Simulation summary

gas-phase reaction H2O → OH + H / CCSD(T)//PBE0-D3(BJ) (remark: not checked against measurements) / reaction enthalpy at 298 K: 493.8 kJ/mol
zinc-blende InP (No. 216), Mo$_{In}$, charge +1, 2 unpaired electrons / r2SCAN / distance from Mo to P (the 4 nearest P): 2.39 Å / stretching force constant between Mo and P (the 4 nearest P): 8.1 eV/Å²